Simulation summary

Within RPBE on r²SCAN geometries, vacancy-assisted Zn migration in Ru2Al3 (space group I4/mmm, tetragonal) (substitutional on the Al site, paired with V_Al) (remark: the same calculation in r2SCAN missed its lab check; an upper bound) is found to have an activation energy of diffusion at a fixed vacancy concentration of 0.79 eV. the gas-phase complex formed between Ta(CH3)3Cl2 and CH3C(O)OH before protolysis releases HCl and leaves Ta(CH3C(O)O)(CH3)3Cl (spin-zero state) was studied in PW6B95-D3(BJ)//ωB97X-D3(BJ) (remark: not checked against measurements), where its enthalpy at 298 K relative to the separated reactants equals -37.8 kJ/mol.